Simulation summary

Formula	Symmetry	System	Method	Remark	Result
AgAu4Sb	P-6m2	-	revTPSS	-	average DOS within approximately ±0.2 eV of the Fermi level 0.294 states/eV per atom
NbSi6W2	C222	under uniaxial strain of +1% in the [100] direction	LDA	-	average DOS within approximately ±0.2 eV of the Fermi level 0.248 states/eV per atom
N4Ta3W	P-3m1	using the WMo3N4 cell parameters	PBE	-	average DOS within approximately ±0.2 eV of the Fermi level 0.223 states/eV per atom
ordered Hf0.25Ti0.75Si	Pmm2	-	LAK	-	average DOS within approximately ±0.2 eV of the Fermi level 0.498 states/eV per atom
PtCo3CuAl3	P4mm	-	PBE	doubtful	average DOS within approximately ±0.2 eV of the Fermi level 0.519 states/eV per atom
NbO4Ti	Cmmm	-	PBEsol	-	average DOS within approximately ±0.2 eV of the Fermi level 0.567 states/eV per atom
Ni3Cu3Ge2	R3m	at 3 GPa	LDA	-	average DOS within approximately ±0.2 eV of the Fermi level 0.445 states/eV per atom
BaO2SSn	P4/mmm	at 4 gigapascals	PBE+D3	doubtful	average DOS within approximately ±0.2 eV of the Fermi level 0.072 states/eV per atom
CrGe2Si2W	Amm2	ε_biax = +3% in the (001) plane, all other strains zero	r2SCAN+SOC	doubtful	average DOS within approximately ±0.2 eV of the Fermi level 0.113 states/eV per atom
hcp V	P63/mmc	-	PBEsol	-	average DOS within approximately ±0.2 eV of the Fermi level 1.686 states/eV per atom
B2 ScCu	Pm-3m	-	PBE	-	average DOS within approximately ±0.2 eV of the Fermi level 0.703 states/eV per atom; G_VRH 40.18 GPa; E_Hill 104.7 GPa; elastic modulus C11 129.0 GPa; elastic modulus C12 68.17 GPa; elastic modulus C44 48.42 GPa
AsFPbSn	Amm2	using the PbSnPF cell parameters	rev-vdW-DF2	-	average DOS within approximately ±0.2 eV of the Fermi level 0.355 states/eV per atom; ⟨v_F⟩ 5.498 10⁵ m/s